First-principles data

We ran r²SCAN on CoNi₆Rh [P4/mmm] and found that its Co local moment is 2.04 μ_B and its Rh local moment is 0.79 μ_B.